DFT results

- Zr$_{2}$TiPt$_{4}$Si$_{4}$ in No. 71: HISS theoretical bandgap energy 0.00 eV
- Sc$_{3}$BiTe$_{2}$(110) slab in No. 139, 11.7 Å thick film: r2SCAN-L theoretical bandgap energy 0.00 eV